Simulation summary

In3GaAl3P7 [R3m, #160]; HSE; density 3.739 g/cm³; mean distance to the nearest neighbour 2.409 Å; lattice constant a 3.994 Å; lattice constant c 68.66 Å; mean distance from the P site to its 4 nearest neighbours 2.449 Å
MnIrO4 [P2/m]; rVV10; density 7.485 g/cm³; mean distance to the nearest neighbour 1.959 Å; lattice constant a 4.644 Å; lattice constant b 3.055 Å; lattice constant c 5.230 Å; β of the conventional cell 111.5 °
gallium selenide [Pnnm, #58]; GGA-PBEsol; density 5.515 g/cm³; mean distance to the nearest neighbour 2.476 Å; lattice constant a 4.606 Å; lattice constant b 10.10 Å; lattice constant c 3.850 Å; mean distance from the Ga site to its 4 nearest neighbours 2.496 Å; vs lab value: GaSe (hexagonal): density 5.03 g/cm³ (300 K)
CuMg5 [P4/mmm, #123]; r²SCAN; density 2.553 g/cm³; mean distance to the nearest neighbour 2.929 Å; lattice constant a 3.197 Å; lattice constant c 11.78 Å; mean distance from the Mg site to its first shell of neighbours 3.083 Å
CaAuBi [P4/nmm, #129]; r²SCAN; density 9.041 g/cm³; mean distance to the nearest neighbour 3.031 Å; lattice constant a 4.842 Å; lattice constant c 6.989 Å; mean distance from the Au site to its 12 nearest neighbours 3.170 Å
V2Hf2S5Se3 [Pm, #6]; rev-vdW-DF2; density 5.769 g/cm³; mean distance to the nearest neighbour 2.451 Å; lattice constant a 6.038 Å; lattice constant b 3.470 Å; lattice constant c 11.76 Å; β of the conventional cell 90.34 °
TaWIrRh5 [Amm2, #38]; r²SCAN; density 15.57 g/cm³; mean distance to the nearest neighbour 2.696 Å; lattice constant a 4.380 Å; lattice constant b 5.487 Å; lattice constant c 9.512 Å; mean distance from the Rh site to its 12 nearest neighbours 2.723 Å
Y2Ni2Si [Immm, #71]; r²SCAN; density 6.042 g/cm³; mean distance to the nearest neighbour 2.596 Å; lattice constant a 4.014 Å; lattice constant b 5.208 Å; lattice constant c 8.501 Å; mean distance from the Si site to its 4 nearest neighbours 2.389 Å
Ba4TeSI2 [Cmmm, #65]; r²SCAN; density 5.010 g/cm³; mean distance to the nearest neighbour 3.340 Å
dimolybdenum carbide [Pnma, #62]; r²SCAN; density 9.073 g/cm³; mean distance to the nearest neighbour 2.112 Å; lattice constant a 10.50 Å; lattice constant b 3.047 Å; lattice constant c 4.668 Å; mean distance from the Mo site to its 3 nearest neighbours 2.116 Å; vs lab value: Mo2C (phase not stated): density 9.2 g/cm³ (300 K)
LiTaO2 [P-6m2]; r²SCAN; density 9.065 g/cm³; mean distance to the nearest neighbour 2.066 Å; lattice constant a 2.859 Å; lattice constant c 22.77 Å
tin carbide [P-4m2, #115]; r²SCAN; density 6.072 g/cm³; mean distance to the nearest neighbour 2.030 Å; lattice constant a 2.929 Å; lattice constant c 16.66 Å; mean distance from the Sn site to its 2 nearest neighbours 2.248 Å
RhIn3 [Pnma, #62]; r²SCAN; density 8.936 g/cm³; mean distance to the nearest neighbour 2.746 Å; lattice constant a 7.421 Å; lattice constant b 8.372 Å; lattice constant c 5.352 Å; shortest distance from Rh to another atom 2.739 Å
Sb [Cmmm]; GGA-PBEsol; density 7.038 g/cm³; mean distance to the nearest neighbour 3.041 Å; lattice constant a 4.337 Å; lattice constant b 4.356 Å; lattice constant c 3.041 Å; mean distance from the Sb site to its 6 nearest neighbours 3.063 Å; vs lab value: Sb (rhombohedral, R-3m): density 6.7 g/cm³ (293 K)
HfTiAsSb [P3m1, #156], P3m1 atomic arrangement with 25% mixed pairs; r²SCAN; density 8.482 g/cm³; mean distance to the nearest neighbour 2.692 Å; lattice constant a 3.845 Å; lattice constant c 25.87 Å
ScAg2AsS4 [P2/m]; r²SCAN; density 5.020 g/cm³; mean distance to the nearest neighbour 2.629 Å; lattice constant a 6.534 Å; lattice constant b 3.745 Å; lattice constant c 6.646 Å; β of the conventional cell 109.3 °